- magnesium manganese phosphide (MgMn6P4) [P-6m2]: DFT-PBE highest magnetic moment on any atom 1.90 μB, magnetic polarization J 0.00 T, magnitude of the spin polarisation of the Fermi-level density of states 0.0 %, energy of the lowest non-ferromagnetic order relative to the ferromagnetic state -6 meV per magnetic atom